Computed values

RbNbOBr4 [C2, monoclinic], Ba replacing Rb, 1 out of 4 by HSE06+D3(BJ) -> substitution energy -2.11 eV